Computed values

[TASK] vacant O site with NH introduced, near the interface of amorphous La2O3 on amorphous SiO2, 0.5 Å deep in a-La2O3, measured from interface 1 (remark: one site in one model; a metastable level in HSE06; the glass itself may hold the carrier; the same calculation in HSE06 missed its lab check): +1/0 trap level above the valence band edge of amorphous La2O3 = 0.55 eV, 0/-1 trap level above the valence band edge of amorphous La2O3 = 4.64 eV